Simulation summary

formula, symmetry, case, functional, remark, energy relative to the ordered Fmmm structure [meV atom⁻¹]
Nb2Ni, "Cmmm, No. 65", ordered Amm2 structure, HSE06, doubtful: it includes the strain energy of another functional's geometry, 116.9